Calculations on fluorite-type nickel disilicide with PBE yield a density of states within about 0.2 eV of the Fermi level of 0.294 states/eV per atom and a mean Fermi velocity of 6.612 10⁵ m/s.
With r2SCAN, we obtain for Co3Fe (space group P-6m2, #187) a density of states within about 0.2 eV of the Fermi level of 0.890 states/eV per atom, a mean Fermi velocity of 2.893 10⁵ m/s, a spin polarisation near the Fermi level of -71.37 % and a largest spin moment on one atom of 2.740 μB.
With PBEsol+SOC, we obtain for LaIrSi3 (space group I4mm) a density of states within about 0.2 eV of the Fermi level of 0.314 states/eV per atom.
Calculations on the (11-20) face of Ni2PtCo2 (space group R3m, #160) (5.1 Å thick film) with PBEsol yield a density of states within about 0.2 eV of the Fermi level of 1.354 states/eV per atom, a spin polarisation near the Fermi level of -77.70 % and a largest spin moment on one atom of 1.947 μB.
Calculations on a 2D sheet of tungsten(IV) telluride (space group Pmn21, #31) (1L) with r2SCAN yield a density of states within about 0.2 eV of the Fermi level of 0.145 states/eV per atom.
Calculations on the (10-10) face of hexagonal close-packed zirconium (8.3 Å thick film) with PBEsol yield a density of states within about 0.2 eV of the Fermi level of 1.678 states/eV per atom.
With WC, we obtain for the (001) face of B20 nickel monosilicide (11.3 Å thick film) a density of states within about 0.2 eV of the Fermi level of 0.366 states/eV per atom.
Calculations on Sn2VS6 (space group C2/m, #12) with PBE+D3(BJ) yield a density of states within about 0.2 eV of the Fermi level of 0.400 states/eV per atom, a spin polarisation near the Fermi level of 82.33 % and a largest spin moment on one atom of 1.045 μB.
With PBE, we obtain for NiCoGeSi (space group P21/m, #11) a density of states within about 0.2 eV of the Fermi level of 0.379 states/eV per atom.
With PBE, we obtain for the (10-11) face of dimolybdenum nitride (space group R-3m, #166) (7.3 Å thick film) a density of states within about 0.2 eV of the Fermi level of 0.633 states/eV per atom.
With revPBE, we obtain for the (0001) surface of dhcp La (space group P63/mmc) (9.1 Å film) a density of states within about 0.2 eV of the Fermi level of 2.085 states/eV per atom.
Calculations on a 2D sheet of NbSSe (space group R3m, #160) (layer count 3) with rev-vdW-DF2 yield a density of states within about 0.2 eV of the Fermi level of 0.932 states/eV per atom.